DFT results

## Ti2SiGe (C2/m)
RPBE results
average DOS within approximately ±0.2 eV of the Fermi level: 0.568 states/eV per atom
G_VRH: 49.53 GPa
Hill-averaged Young's modulus: 129.8 GPa

## RuCuAl2 (Cmme)
PBE results
average DOS within approximately ±0.2 eV of the Fermi level: 0.491 states/eV per atom

## HfSnS2Se2, nanosheet
PBEsol results
length of lattice vector a: 3.651 Å
lattice parameter b: 6.456 Å
average nearest-neighbor distance ⟨d_NN⟩: 2.589 Å
vertical distance between the top and bottom atoms: 3.264 Å

## Mg4Bi2Se (P4/mmm)
PET-OMat-S (machine-learned potential) results
elastic stiffness coefficient c11: 63.93 GPa
elastic stiffness coefficient c12: 7.68 GPa
elastic stiffness coefficient c13: 9.97 GPa
elastic stiffness coefficient c33: 83.65 GPa
elastic stiffness coefficient c44: 17.56 GPa